DFT results

Task: estimate the transition-state theory on r²SCAN+rVV10 result for the reaction O-H* + MoCl5 → O-MoCl4* + HCl at a full inhibitor layer of bis(dimethylamino)dimethylsilane (bound by SiMe2(NMe2)2 + H* → SiC4H12N* + C2H7N; 0.7 per nm²) on methylated a-SiO2 representing SiOCH, with surface densities of 2.8 nm⁻² for Si-CH3 and 1.4 nm⁻² for OH (1.45 nm² cell, gas at 10 Pa) (remark: not checked against measurements; its electronic state is in doubt; one patch of a glass that a learned potential made; the adsorbed precursor is ionized, so this holds only at about one per cell; the slab may have a lower form; with estimated vibrations).
Answer: log10(r_net / s⁻¹) per site at 250 °C, competing reactions neglected -15.3, log10(r_net / s⁻¹) per site at 400 °C, competing reactions neglected -12.1 and log10(r_net / s⁻¹) per site at 550 °C, competing reactions neglected -10.0